- baddeleyite (zirconia), Mg_Zr, charge -1, spin 1/2, about C1 symmetry, nucleus: Zr with 7 O at 2.05 to 2.25 Å, 2.25 Å from the atom with the most spin: DD-PBE0 on HSE06 geometries (remark: this charge is never the stable one; the isotropic part lacks core polarization) b(⁹¹Zr) (axial hf coupling, A∥ = a + 2b) 0.53 MHz
- HfZrO4 (HZO) in Pc, nearest-neighbor H_i–C_O pair, polar orthorhombic phase, Hf and Zr in alternate (001) planes, charge 0, spin 1/2, on the O site with 2 Hf and 1 Zr at a mean 2.11 Å, about C1 symmetry, nucleus: Zr with 6 O at 2.05 to 2.29 Å and 1 C at 2.30 Å, 2.3 Å from the atom with the most spin: HSE06 (remark: this charge is never the stable one; the isotropic part lacks core polarization) b(⁹¹Zr) (axial hf coupling, A∥ = a + 2b) -9.61 MHz